First-principles data

SiHN(CH3)2(ads) → N(CH3)2(ads) + SiH(ads) on ZrSi2(021) (Si termination, axis order c < a < b)
functional: RPBE//rev-vdW-DF2
activation barrier from the adsorbed reactant: 0.63 eV